Calculated properties

PBE0@PBE predicts that InGa3Se3S (space group P3m1) (+2.25% biaxial strain in the (0001) plane) has a computed E$_{gap}$ of 1.40 eV. DFT-LDA predicts that sodium bismuth sulfide (space group R$\bar{3}$m, No. 166) (+0.8% biaxial strain in the (0001) plane) has an E$_{strained}$ − E$_{unstrained}$ of 0.914 meV/atom and an average in-plane stress (σ$_{xx}$ + σ$_{yy}$)/2 (tensile > 0) of 0.787 GPa.